DFT results

With r2SCAN+rVV10, we obtain for ζ-V2O5 a ρ of 3.54 g/cm^3, an energy above the convex hull of competing phases of 32 meV/atom and an E_coh of 5.92 eV/atom. In experiments on V2O5 (Pmmn), the density is 3.357 g/cm³. In experiments on V2O5 (orthorhombic, Pmmn), the cohesive energy is 3802 kJ/mol, or 5.629 eV per atom (atomization energy at 0 K).

With r2SCAN+rVV10, we obtain for Cd6Au7Ta2 (I4/mmm) (nonmagnetic calculation) a ρ of 14.58 g/cm^3, an E_coh of 3.57 eV/atom and a N(EF) of 0.426 per eV per atom.

Calculations on NaYPd2 (Fm-3m) with r²SCAN yield a ρ of 6.85 g/cm^3, an E_coh of 3.86 eV/atom and a N(EF) of 0.362 per eV per atom.

Calculations on Ca2NBr (R-3m) with r²SCAN yield a ρ of 3.55 g/cm^3, an energy above the convex hull of competing phases of -126 meV/atom and an E_coh of 4.21 eV/atom.